Simulation summary

GGA-PBEsol run on BaAl2ZrO6 [P21/m] finished: mean distance from the Zr site to its 4 nearest neighbours = 2.016 Å